Calculated properties

* K3AgAu2Cl6 in C2/m: DFT-r2SCAN volume 37.3 Å³/atom
* Ir4Co in R-3m: r²SCAN-L calculated band gap 0.00 eV
* ScZrSi2Bi2 in P4mm: DFT-HSE06 volume 21.6 Å³/atom
* CuInSe2 in P-4m2, no. 115, +1.5% biaxial strain in the (001) plane: DFT-PBEsol calculated band gap 0.00 eV; vs experiment: unstrained CuInSe2 (chalcopyrite, I-42d): band gap 1.02 eV
* WPtNi2 in I-4m2: r²SCAN+rVV10 density of states within about 0.2 eV of the Fermi level 0.616 states/eV per atom, mean Fermi velocity 3.355 10⁵ m/s, Drude plasma energy (mean over directions) 4.080 eV, Drude plasma energy (in the basal plane) 4.702 eV, Drude plasma energy (along c) 2.389 eV, resistivity times mean free path, ρλ (mean over directions) 11.59 10⁻¹⁶ Ω m²
* BeH2 in I-42d, no. 122, -3.6% uniaxial strain along [100]: DFT-HSE06 calculated smallest direct gap 7.059 eV
* ordered Sc0.5Al0.5N in P4/mmm, no. 123, +2.4% biaxial strain in the (001) plane: WC energy relative to the unstrained cell 14.56 meV/atom, mean in-plane stress, positive in tension 9.399 GPa
* Ag2TeI4 in I4/m, +1.6% biaxial strain in the (100) plane, other dimensions held: DFT-HSE06 calculated band gap 2.46 eV